formula	space group	system	theory	result
IrWO$_{4}$	P-42$_{1}$m	-	revTPSS	density of states within about 0.4 eV of the Fermi level 0.460 states/eV per atom
Ru$_{3}$O$_{8}$	Cmmm	-	LDA	density of states within about 0.4 eV of the Fermi level 0.509 states/eV per atom
Ru3IrO8	Cmmm	-1% biaxial strain in the (010) plane	PBE	density of states within about 0.4 eV of the Fermi level 0.573 states/eV per atom; energy relative to the unstrained cell 4.661 meV/atom; mean in-plane stress, positive in tension -6.748 GPa
Nb4C3N	P-6m2	-	r2SCAN	density of states within about 0.4 eV of the Fermi level 0.615 states/eV per atom; energy relative to the Fmm2 order -0.560 meV/atom
ZrNbCN	P4mm	P4mm order with 33% unlike pairs	r2SCAN+D3(BJ)-ATM	density of states within about 0.4 eV of the Fermi level 0.367 states/eV per atom; energy relative to the P4mm order with 17% unlike pairs -12.75 meV/atom
Sn$_{3}$VS$_{8}$	P2/m	[010] axis strained uniaxially by -0.8%	PBE+D3(BJ)	density of states within about 0.4 eV of the Fermi level 0.316 states/eV per atom; spin polarisation near the Fermi level 47.80 %; largest spin moment on one atom 0.736 μB; energy relative to the unstrained cell 0.474 meV/atom; uniaxial stress, positive in tension -0.925 GPa
AlVNa$_{2}$O$_{4}$	C2/m	treated as non-magnetic	PBE	density of states within about 0.4 eV of the Fermi level 0.575 states/eV per atom
HfMo2TiO8	P2/m	-	r2SCAN	density of states within about 0.4 eV of the Fermi level 0.300 states/eV per atom; spin polarisation near the Fermi level 99.37 %; largest spin moment on one atom 1.048 μB
ordered Ta$_{1.5}$Nb$_{0.5}$S$_{5}$	Pmm2	-	PBEsol	density of states within about 0.4 eV of the Fermi level 0.455 states/eV per atom
Th2P2SeS	P21/m	at 3 GPa	r2SCAN	density of states within about 0.4 eV of the Fermi level 0.233 states/eV per atom
pyrite iridium disulfide	-	-	PBE+D3(BJ)	density of states within about 0.4 eV of the Fermi level 0.669 states/eV per atom; shear modulus (Hill average) 95.32 GPa; Young's modulus (Hill average) 243.1 GPa; energy relative to the Pnma structure 71.70 meV/atom
ordered Hf$_{0.25}$Zr$_{0.75}$Se$_{2}$	R-3m	-	r2SCAN+rVV10	density of states within about 0.4 eV of the Fermi level 0.309 states/eV per atom